Simulation summary

- V2CrAl (space group P4/mmm): r²SCAN L* (CIELAB colour) 80, CIELAB a* 1, yellowness (b*) 3, chroma (C*<sub>ab</sub>) 3
- LaAgAuIn (space group F-43m): r²SCAN L* (CIELAB colour) 82, CIELAB a* -1, yellowness (b*) 29, chroma (C*<sub>ab</sub>) 29
- monoclinic Mg<sub>2</sub>PtSi<sub>2</sub> (magnesium platinum silicide) (space group C2/m): r²SCAN L* (CIELAB colour) 75, CIELAB a* 1, yellowness (b*) 0.00, chroma (C*<sub>ab</sub>) 1
- tetragonal LaRu<sub>2</sub>As<sub>2</sub> (lanthanum ruthenium arsenide) (space group I4/mmm): r²SCAN L* (CIELAB colour) 74, CIELAB a* -5, yellowness (b*) 2, chroma (C*<sub>ab</sub>) 5